DFT results

Ti2NbB4 [Immm], Zr substituting for Nb, 1 in 5 / hybrid DFT (HSE06) / ΔE_sub: 0.1 eV